{"formula": "3C-SiC", "sg": "F-43m", "case": "Rh on Si's site, net spin 0 μB at charge +1 and 1 μB at charge 0", "xc": "DFT-HSE06", "remark": "such barriers missed their lab check, and real ones can be far lower", "Marcus capture barrier (electron capture at charge +1) [eV]": 0.05, "classical capture barrier from the configuration-coordinate curves (hole capture at charge 0) [eV]": 1.86, "Marcus capture barrier (hole capture at charge 0) [eV]": 1.51}
{"formula": "hafnium zirconate", "sg": "Pc", "case": "N_i defect, N↑ − N↓ equivalent to 0 μB at q = +3 and 1 μB at q = +2, higher-lying local minimum at q = +3", "xc": "DFT-HSE06", "remark": "other motions may carry the capture; such barriers missed their lab check, and real ones can be far lower", "Marcus capture barrier (electron capture at charge +3) [eV]": 1.60}
{"formula": "alpha-quartz silicon(IV) oxide", "case": "H_i–P_Si complex, total magnetization (μB): 0 for q = 0, 1 for q = -1", "xc": "DFT-HSE06", "remark": "one charge is never the lowest (negative U); one vibration describes it poorly; from an extrapolated curve; such barriers missed their lab check, and real ones can be far lower", "Marcus capture barrier (electron capture at charge 0) [eV]": 0.48, "Marcus capture barrier (hole capture at charge -1) [eV]": 1.90}
{"formula": "α-Al2O3", "sg": "R-3c", "case": "interstitial Ag, net spin 1 μB at charge +2 and 0 μB at charge +1", "xc": "HISS", "remark": "the same atoms are lower as another defect; such barriers missed their lab check, and real ones can be far lower", "Marcus capture barrier (hole capture at charge +1) [eV]": 0.18}
{"formula": "β-gallium sesquioxide", "sg": "C2/m", "case": "Va_O–N_O complex, 3-fold Ga-coordinated O site (mean distance 1.91 Å) and 4-fold Ga-coordinated O site (mean distance 2.01 Å), total magnetic moment 1 μB for q = 0 and 0 μB for q = -1, metastable configuration for q = -1", "xc": "DD-r2SCAN", "remark": "one charge is never the lowest (negative U); the host also self-traps holes; such barriers missed their lab check, and real ones can be far lower", "Marcus capture barrier (hole capture at charge -1) [eV]": 1.67}
{"formula": "monoclinic zirconium(IV) oxide", "case": "vanadium replacing Zr, total magnetization (μB): 1 for q = 0, 2 for q = -1", "xc": "DD-r2SCAN", "remark": "the carrier changes its orbital on the way; such barriers missed their lab check, and real ones can be far lower", "Marcus capture barrier (electron capture at charge 0) [eV]": 0.78}
{"formula": "wurtzite ZnO", "sg": "P63mc", "case": "Ag on Zn's site next to a vacancy of O, net spin 1 μB at charge +2 and 0 μB at charge +1", "xc": "DFT-r2SCAN", "remark": "one vibration describes it poorly; one charge would lose its carrier to a band; from an extrapolated curve; such barriers missed their lab check, and real ones can be far lower", "Marcus capture barrier (electron capture at charge +2) [eV]": 0.42, "Marcus capture barrier (hole capture at charge +1) [eV]": 0.46}